According to rVV10, a free-standing 2D crystal of tetragonal Ta2Se (space group P4/nmm, tetragonal) (2 layers thick) has an energy of cleavage of 0.6 J/m^2.
At the r2SCAN level, hexagonal HfAgZn (space group P-6m2, hexagonal) shows an average volume per atom of 17 Å^3/atom.
According to MACE-MPA-0 (machine-learned potential), Co6BSnPb (space group F-43m) has a B0 of 165 GPa.
According to HSE06, the (1 0 1) face of tetragonal CaLaCo4P4 (space group P4/mmm, tetragonal) (thickness t = 3.5 Å) (remark: doubtful) has a WF of 4.6 eV.
At the r2SCAN level, a neutral S vacancy (V_{S}) (site 2 of 4) in monoclinic Zn2SSe (space group Pm, monoclinic) (32-atom supercell, referenced to the pure elements) shows a defect formation enthalpy ΔHf of 4.0 eV.
According to LDA, the (10-10) surface of LiTiTe2 (space group P-3m1) (10.1 Å film) has a total magnetic moment per atom of 0.2 μ_B/atom.
At the r2SCAN level, Ni2CuAl4 (space group R-3m) shows an average volume per atom of 13 Å^3/atom.
At the PET-OMAD-S (machine-learned potential) level, orthorhombic Lu12AsPS8 (space group Amm2, orthorhombic) shows a maximum zone-centre vibrational frequency of the computational cell of 326.1 cm⁻¹.
According to HSE06, orthorhombic Sr2AuZn3 (space group Fmmm, orthorhombic) has a N(E) within ~0.4 eV of EF of 0.527 states/eV per atom.
According to LDA, K4Li3AgSe4 (space group I-42m) has an average volume per atom of 23 Å^3/atom.
According to r2SCAN+SOC, Ga substituting for B in ZrCo3B2 (space group P6/mmm) (1 in 12) has a substitutional energy of 0.9 eV.
According to r2SCAN, Ti6FeCo (space group C2/m) has an average distance from Co to its 8 nearest neighbors of 2.597 Å.
At the PBEsol level, the (1 0 0) face of tetragonal MnAuAg (space group I4mm, tetragonal) (thickness t = 6.6 Å) shows a N(E) within ~0.2 eV of EF of 0.510 states/eV per atom, a spin polarization near the Fermi level of -38.24 % and a max. atomic spin moment ms of 4.172 μ_B.
According to LAK, monoclinic YLuH2O2S2 (space group Pm, monoclinic) has a me* of 1.28 m0.
At the vdW-DF3-opt2 level, a (100)-cut slab of HfZrMo (about 8 Å thick, with niobium in place of the outermost zirconium) shows a N(E) within ~0.2 eV of EF of 1.262 states/eV per atom.
At the GAM level, the neutral H interstitial (H_{i}) in cubic TiCu3S4 (space group P-43m, cubic) (32-atom supercell, referenced to the pure elements) (remark: doubtful: it includes the strain energy of another functional's geometry) shows a defect formation enthalpy ΔHf of 0.0 eV.
According to LDA, tetragonal Ti3Pt5 (space group P4/mmm, tetragonal) has a N(E) within ~0.4 eV of EF of 0.607 states/eV per atom.
At the PET-OMat-S (machine-learned potential) level, Hg substituting for Tl in Li2TlI3 (space group P-4m2) (1 in 4) shows a substitutional energy of 1.4 eV.
According to r2SCAN, O substituting for N (next to 6 W) in V2W3C2N3 (space group P3m1) (1 in 12) has a substitutional energy of 0.3 eV.
At the r2SCAN level, a neutral Mg vacancy (next to 4 Ga and 8 Mg) in Mg2Ga (space group R32) (24-atom cell) shows a N(E) within ~0.4 eV of EF of 0.355 states/eV per atom.
According to r2SCAN, TaNbNi8Al2 (space group P-4m2) has an average volume per atom of 12 Å^3/atom.
According to PET-MAD-S 1.6 (machine-learned potential), the (1 1 0) face of cubic Fr2NbBr6 (space group Fm-3m, cubic) (thickness t = 7.6 Å) has an E_surf of 0.2 J/m^2.
At the rev-vdW-DF2 level, a neutral Te-on-Ti antisite (Te_{Ti}) (next to 6 Se) in monoclinic ZrTiSe3Te (space group Pm, monoclinic) (simulation box of 24 atoms) shows a N(E) within ~0.4 eV of EF of 0.278 states/eV per atom.
At the HSE06 level, a free-standing 2D crystal of hexagonal WTe2 (space group P-6m2, hexagonal) (number of layers: 1) shows an electron affinity χ of 3.5 eV.